According to rev-vdW-DF2//r2SCAN+rVV10, the reaction O-TaCl4* + AlEt3 → O-TaEtCl3* + AlEt2Cl (ligand swap with a co-reactant; following O-H* + TaCl5 → O-TaCl4* + HCl; the grafted Ta is bonded to one O and one OH of the surface) on silanol-terminated SiO$_2$(101) in the α-cristobalite structure, α$_{OH}$ = 4.9 OH/nm² (single silanols only) (A = 1.63 nm² per surface cell) (remark: not checked against measurements) has a pre-reaction adsorption energy, negative when bound of -1.15 eV, a reaction energy ΔE, separated reactants → separated products of -0.28 eV, an overall reaction energy at the best site found, separated reactants to separated products of -0.44 eV, a reaction energy to the adsorbed product state, referenced to the separated reactants, before desorption of -1.52 eV and a desorption energy of the gaseous product of 1.24 eV. According to HSE06-D3(BJ)//r2SCAN+rVV10, the reaction Ge-H* + InMe3 → Ge-InMe2* + CH4 (ligand exchange on a hydrogen-ended surface) on Ge(111), with one H on each top Ge atom (A = 1.25 nm² per surface cell) (remark: not checked against measurements) has a pre-reaction adsorption energy, negative when bound of -0.58 eV, a reaction energy ΔE, separated reactants → separated products of -1.60 eV, a reaction energy to the adsorbed product state, referenced to the separated reactants, before desorption of -1.78 eV and a desorption energy of the gaseous product of 0.18 eV. According to r2SCAN+rVV10, the reaction SiH2I2(g) → SiH2I* + I* (dissociative adsorption) at neighbouring atoms of two dimers in one row (bare Si and bare Si) on otherwise H-terminated Si(001)-(2×1) (A = 2.36 nm² per surface cell) (remark: not checked against measurements) has a pre-reaction adsorption energy, negative when bound of -0.51 eV and a reaction energy relative to the separated reactants of -2.83 eV.